Computed values

compound	symmetry	case	functional	remark	result	lab value
monoclinic RhAgF4	P21/c	neutral Ag-on-Rh antisite (Ag(Rh)), 24-atom supercell, referenced to the pure elements	r²SCAN	-	ΔE_f 1.53 eV	-
hexagonal NiHfGe	P63mc	(10-10) face, slab thickness = 10.5 Å	r²SCAN	-	surface energy 2.38 J m-2	-
orthorhombic IrGe	Pnma	(1 0 0) face, slab thickness = 5.6 Å	HISS+SOC	-	calculated band gap 0.00 eV	bulk IrGe (B13, MnP type, Pnma): band gap 0 eV (a metal, no gap)
SrSi2-type BaSi2	-	Al incorporated on the Si sublattice (Al(Si)), 1 out of 32	r²SCAN	-	a 6.750 Å; avg. dopant–NN distance (3 neighbors) 2.512 Å; relative change in mean atomic volume 0.561 %	-
monoclinic Ga3P2As	Cc	neutral As-on-Ga antisite (As(Ga)) (site 2 of 3), 36-atom supercell, referenced to the pure elements	MACE-MPA-0 (machine-learned potential)	-	ΔE_f 1.78 eV	-
trigonal Ta2Hf2SSe7	P3m1	neutral Ta self-interstitial (Ta(i)), 36-atom supercell, referenced to the pure elements	HSE06+D3(BJ)	doubtful: it includes the strain energy of another functional's geometry	ΔE_f 0.93 eV	-
cubic HfGe	Fm-3m	(0 0 1) face, slab thickness = 5.4 Å	PBEsol	-	surface energy 1.11 J m-2	-
tetragonal Sr2As	I4/mmm	(1 0 0) face, slab thickness = 4.8 Å	r²SCAN	-	work function 2.15 eV	-
orthorhombic CuNiY	Pmma	neutral Y vacancy (V(Y)), supercell size: 24 atoms	SG4	-	density of states N(E) averaged over approximately E_F ± 0.4 eV 0.688 states/eV per atom	-
tetragonal Au5Pd4	I4/mmm	(1 0 0) face, slab thickness = 8.5 Å	EAM (force field)	-	surface energy 1.41 J m-2	-
tetragonal Al5Co4V	P4/mmm	-	LDA	-	density of states N(E) averaged over approximately E_F ± 0.2 eV 0.500 states/eV per atom	-
cubic CrK3H6	Fm-3m	neutral Cr self-interstitial (Cr(i)), supercell size: 40 atoms	DD-RSH-CAM	doubtful	calculated largest energy gap near the Fermi level 2.780 eV	-
monoclinic InAuPd4	C2/m	(0 1 0) face, slab thickness = 7.8 Å	PBEsol	doubtful	density of states N(E) averaged over approximately E_F ± 0.2 eV 0.753 states/eV per atom	-
moganite (SiO2)	C2/c	-	PBEsol	-	CBM effective mass 0.50 m_0	SiO2 (amorphous): electron mass 0.5 m_e (film, tunnelling effective mass, thermally grown thin oxide, Fowler-Nordheim tunnelling)
tetragonal SnGe4Si	I-4m2	(1 0 0) face, 4.1 Å film with H-terminated surfaces	WC	-	valence band maximum below the vacuum level 4.59 eV	-
hexagonal AlCuTi	P-6m2	(11-20) face, slab thickness = 8.4 Å	HSEsol	doubtful: it includes the strain energy of another functional's geometry	surface energy 2.12 J m-2	-